## CdZnSSe (space group P3m1), +2% biaxial strain in the (0001) plane, other dimensions held
PET-OMat-S (machine-learned potential) results
frequency of the lowest Γ-point optical mode (negative values denote imaginary frequencies): 49.89 cm-1

## TiSiTe2 (space group Pmm2), at 4.5 GPa
rev-vdW-DF2 results
cell length a: 3.680 Å
b-axis length: 3.685 Å
unit cell dimension c: 6.698 Å
ρ_calc: 6.054 g/cc
average nearest-neighbor distance: 2.676 Å
minimum distance from Te to its nearest neighbors: 2.664 Å